Calculated properties

crystal  space group  case  theory  remark  result
reaction H2* + I* → HI* + H* on Si-terminated ZrSi2(021) (axes c < a < b)  -  -  RPBE//rev-vdW-DF2  not checked against measurements  surface reaction energy ΔE, each adsorbate in its own cell 0.91 eV
Si (silicon)  -  interstitial calcium atom, charge 0, spin 1, about C3v symmetry, nucleus: Ca with 10 Si at 2.56 to 2.82 Å, part of the defect and with the most spin  PBEsol on HSE06 geometries  probably depends on the cell's size; the isotropic part lacks core polarization  a_iso for calcium-43 -0.20 MHz; anisotropic ⁴³Ca hyperfine constant b (A∥ = a + 2b) 0.15 MHz
W (tungsten)  Pm3̄n, no. 223  A15, tension ∥ [100], all other σ_ij = 0  GGA-PBEsol  -  σ_true (tension, ε = 1%) 5.52 GPa; σ_true (tension, ε = 2.5%) 13.0 GPa; σ_true (tension, ε = 5%) 23.5 GPa; σ_true (tension, ε = 7.5%) 31.6 GPa; σ_true (tension, ε = 10%) 37.0 GPa; σ_true (tension, ε = 12.5%) 40.0 GPa
gas-phase ion-pair formation e⁻ + CrCpF → CrF⁺ + Cp⁻ + e⁻  -  -  PBE0-D3(BJ)//ωB97X-D3(BJ)  not checked against measurements  thermochemical threshold at 0 K 9.51 eV
interstitial H near the a-Al₂O₃/a-Si₃N₄ interface  -  distance to interface 2 = 3.8 Å, in a-Si₃N₄, CN(N) = 1 at q = +1, CN(Si) = 1 at q = -1  HSE06  one site in one model; not converged with the cell's size; its depth differs with its charge; this method missed its lab check  thermodynamic transition level ε(+1/-1) relative to the valence band maximum of amorphous Si₃N₄ 2.03 eV; E_C − E_t (+1/-1, a-Si₃N₄) 2.41 eV; thermodynamic transition level ε(+1/-1) relative to the valence band maximum of amorphous Al₂O₃ 4.16 eV; E_C − E_t (+1/-1, a-Al₂O₃) 1.28 eV
Rh in place of one Ru atom in the top plane of the Ru(0001) surface  -  -  rev-vdW-DF2  this method missed its lab check on pure metals  Rh-for-Ru substitution energy vs. solid rhodium and ruthenium -0.28 eV; E_seg (vs. equivalent site 4.2 Å deep, negative when this site is preferred) -0.23 eV
GeTe (germanium telluride)  R3m, no. 160  polar rhombohedral structure, in uniaxial strain normal to (10-10), lateral lattice held  r²SCAN  -  smallest Christoffel matrix eigenvalue ρv² over all directions at 3% tensile strain 0.6 GPa
Br adsorbed on clean InP(110), coverage 12.2 nm⁻²  -  removal of one surface atom as InBr2(g), in-plane supercell area: 1.47 nm2  RPBE//r2SCAN+rVV10  not checked against measurements; a rebuilt layer, which a real surface needn't reach; an upper bound  removal energy at the easiest site found, with any ligands taken from the surface 1.63 eV